Simulation summary

Q: What does r²SCAN give for IrMnTiZr (F-43m)?
A: The elastic constant (C11) is 373 GPa, the elastic constant (C12) is 117 GPa and the elastic constant (C44) is 71.4 GPa.

Q: What does r²SCAN give for ZnPd3Ti (C2/c)?
A: The elastic constant (C44) is 55.5 GPa, the elastic constant (C55) is 49.0 GPa, the elastic constant (C66) is 66.7 GPa, the elastic constant (C15) is 23.9 GPa, the elastic constant (C25) is -37.3 GPa and the elastic constant (C35) is 4.4 GPa.